{"formula": "Ru₂Si₃WZr₃", "sg": "No. 38", "xc": "DFT (PBE)", "E_f [eV per atom]": -0.83}
{"formula": "C₃Si₅Sn₂", "sg": "No. 44", "xc": "DFT (PBEsol)", "E_f [eV per atom]": 0.73}
{"formula": "MoWSe4", "sg": "C2/m", "xc": "MACE-MPA-0+D3(BJ) (machine-learned potential)", "E_f [eV per atom]": -0.65}
{"formula": "HfZrS2Te2", "sg": "P3m1", "xc": "DFT-LDA", "remark": "doubtful: it includes the strain energy of another functional's geometry", "E_f [eV per atom]": -1.27}
{"formula": "Ti2PtPdSi2", "sg": "Pmn21", "xc": "optB86b-vdW", "remark": "doubtful: it includes the strain energy of another functional's geometry", "E_f [eV per atom]": -0.93}
{"formula": "VCo2Ni", "sg": "R-3m", "xc": "SevenNet-0 (machine-learned potential)", "E_f [eV per atom]": -0.20}
{"formula": "Mo₂NbS₆", "sg": "No. 8", "xc": "PET-OMAD-S (machine-learned potential)", "remark": "doubtful: it includes the strain energy of another functional's geometry", "E_f [eV per atom]": -1.04}
{"formula": "Al₄As₃O₁₆P", "sg": "No. 82", "xc": "DFT-LDA", "remark": "doubtful: it includes the strain energy of another functional's geometry", "E_f [eV per atom]": -2.27}
{"formula": "SbScSeTe₂", "sg": "No. 160", "xc": "PET-OMat-S (machine-learned potential)", "remark": "doubtful: it includes the strain energy of another functional's geometry", "E_f [eV per atom]": -0.74}
{"formula": "CoIr₂Si₆", "sg": "No. 71", "xc": "r2SCAN+rVV10", "E_f [eV per atom]": -0.48}
{"formula": "CoCu₂Ni", "sg": "No. 8", "xc": "AM05", "remark": "doubtful: it includes the strain energy of another functional's geometry", "E_f [eV per atom]": 0.11}
{"formula": "S₄SeSn₃Te₃Ti", "sg": "No. 8", "xc": "PBE+rVV10L", "remark": "doubtful: it includes the strain energy of another functional's geometry", "E_f [eV per atom]": -0.48}
{"formula": "B₂InN₃", "sg": "No. 193", "xc": "DFT-LDA", "remark": "doubtful: it includes the strain energy of another functional's geometry", "E_f [eV per atom]": -0.72}
{"formula": "NRuW", "sg": "No. 129", "xc": "vdW-DF-C09", "remark": "doubtful: it includes the strain energy of another functional's geometry", "E_f [eV per atom]": -0.32}
{"formula": "InN₂Y", "sg": "No. 123", "xc": "PET-OMAD-S (machine-learned potential)", "E_f [eV per atom]": -0.82}
{"formula": "MoO₆W", "sg": "No. 26", "case": "2D slab, 1L nanosheet", "xc": "rev-vdW-DF2", "E_f [eV per atom]": -2.12}
{"formula": "Zn4Pb3GeO8", "case": "sheet", "xc": "AM05", "E_f [eV per atom]": -1.00}
{"formula": "FeCoPtNi", "sg": "Pmmm", "xc": "DFT-LDA", "remark": "doubtful: it includes the strain energy of another functional's geometry", "E_f [eV per atom]": -0.10}
{"formula": "tetragonal BaF₄Sn", "xc": "rev-vdW-DF2", "E_f [eV per atom]": -3.20}
{"formula": "LaNiSi", "sg": "No. 109", "xc": "DFT (PBE)", "E_f [eV per atom]": -0.73}
{"formula": "IrO₄Sn", "sg": "No. 65", "xc": "SevenNet-l3i5 (machine-learned potential)", "E_f [eV per atom]": -1.15}
{"formula": "PtS₂Se₂Sn", "sg": "No. 6", "case": "2D slab, 1L nanosheet", "xc": "DFT (PBE)", "remark": "doubtful: it includes the strain energy of another functional's geometry", "E_f [eV per atom]": -0.36}
{"formula": "Al7BN8", "sg": "P3m1", "xc": "PBE+D2", "remark": "doubtful: it includes the strain energy of another functional's geometry", "E_f [eV per atom]": -1.40}
{"formula": "Sn3Si2Ge5", "sg": "R3m", "xc": "LAK", "E_f [eV per atom]": 0.10}